Q: What does DFT-PBEsol give for the neutral Tm vacancy in C15 TmIr₂ (cell size N_atoms = 24)?
A: The density of states within about 0.4 eV of the Fermi level is 2.699 states/eV per atom, the spin polarisation near the Fermi level is -68.85 %, the net spin moment of the cell is 12.15 μB and the largest spin moment on one atom is 1.508 μB.